Task: estimate the r²SCAN result for a substitutional nitrogen impurity (N_O) in an amorphous oxide of In and Ga in the atomic ratio 2:1 (on a threefold-coordinated O site with Ga (1.87, 1.92 Å) and In (2.24 Å) neighbors in the pristine host) (remark: a learned potential made the glass; not checked against measurements, and a related check on crystals missed; a single hole may be bound too weakly; one site in one model; may include the glass's own relaxation).
Answer: (1+/0) thermodynamic transition level below the conduction band edge -0.36 eV, (0/1-) thermodynamic transition level below the conduction band edge 0.55 eV, (1+/0) thermodynamic transition level above the valence band edge 1.80 eV and (0/1-) thermodynamic transition level above the valence band edge 0.89 eV

Task: estimate the HISS result for interstitial O in amorphous InGaZnO4 (cooled at 270 K/ps) (at a site where it rests at charge 0 as a peroxide ion, with O bonded to Zn at 2.00 Å, In at 2.07 Å, Ga at 2.30 Å, and O bonded to Ga at 1.95 Å, In at 2.31 Å, In at 2.56 Å) (remark: a learned potential made the glass; not checked against measurements, and a related check on crystals missed; a single hole may be bound too weakly; one site in one model; includes a lasting rearrangement of the glass).
Answer: (1-/2-) thermodynamic transition level below the conduction band edge 1.56 eV and (1-/2-) thermodynamic transition level above the valence band edge 1.95 eV

Q: What does HSE give for interstitial hydrogen in amorphous indium gallium oxide (In:Ga = 1:2) (site mean) (remark: a learned potential made the glass; not checked against measurements; the RPA puts such levels lower in energy; some of its traps are shallow in r2SCAN, and may ionise in a larger cell)?
A: The (1+/1-) thermodynamic transition level below the conduction band edge is -0.55 eV and the +1/-1 defect level depth below the conduction band edge (positive = below EC), after any hop to a lower-energy site in each charge state is -0.56 eV.

Q: What does DD-PBE0 give for interstitial H in amorphous In-Ga-Zn oxide (In:Ga:Zn = 5:1:6) (162-atom sample no. 1) (remark: a learned potential made the glass; not checked against measurements)?
A: The thermodynamic transition level (+1/-1) below EC (most favorable site per charge state, only hydride configurations at q = -1) is -0.83 eV and the trap depth below EC of the (+1/-1) level, with the energetically preferred site taken for each charge is -0.58 eV.

Task: estimate the HSE result for N on O's site in amorphous In-Ga-Zn oxide (In:Ga:Zn = 10:1:1) (at an O site originally bonded to In at 2.08 Å, Zn at 2.09 Å, In at 2.11 Å, In at 2.52 Å) (remark: a learned potential made the glass; not checked against measurements, and a related check on crystals missed; the RPA puts such levels lower in energy; one site in one model; may include the glass's own relaxation).
Answer: (1+/1-) thermodynamic transition level below the conduction band edge 0.40 eV

Q: What does HSE06 (relaxed in HSE06) give for (O2)_i in amorphous In–Ga–Zn–O (In:Ga:Zn = 2:3:1) (site: beside a void, form at q = 0: triplet O2, metal bonds: none on either O) (remark: a learned potential made the glass; not checked against measurements, and a related check on crystals missed; one site in one model)?
A: The (0/1-) thermodynamic transition level below the conduction band edge is 0.86 eV.

Q: What does r²SCAN give for substitutional N at the O site in amorphous Ga2O3 (at an O site with original Ga–O bond lengths of 1.79, 1.86 and 1.98 Å) (remark: a learned potential made the glass; not checked against measurements, and a related check on crystals missed; a single hole may be bound too weakly; one site in one model)?
A: The (1+/0) thermodynamic transition level below the conduction band edge is 2.08 eV, the (0/1-) thermodynamic transition level below the conduction band edge is 0.96 eV, the (1+/0) thermodynamic transition level above the valence band edge is 0.21 eV and the (0/1-) thermodynamic transition level above the valence band edge is 1.34 eV.

Q: What does r²SCAN give for the O-site N dopant in amorphous InGaZnO (In/Ga/Zn = 2/1/3) (site mean) (remark: a learned potential made the glass; not checked against measurements, and a related check on crystals missed; the RPA puts such levels lower in energy)?
A: The (1+/1-) thermodynamic transition level below the conduction band edge is 0.42 eV.

Q: What does DD-PBE0 give for F on O's site in amorphous In-Ga-Zn oxide (In:Ga:Zn = 4:1:1) (at an O site originally bonded to In at 2.08 Å, In at 2.12 Å, In at 2.13 Å) (remark: a learned potential made the glass; not checked against measurements; one site in one model; the ion has left its site, so it's more like an interstitial near a neutral vacancy; includes a lasting rearrangement of the glass)?
A: The (1+/1-) thermodynamic transition level below the conduction band edge is -0.53 eV.